When a neutral Sb vacancy (next to 4 In) in In2AlSb3 (P3m1) (24-atom cell) is calculated with LDA, the avg. 1NN radial relaxation around the defect (+ outward, − inward) is -0.455 Å and the largest host-atom relaxation distance is 1.146 Å.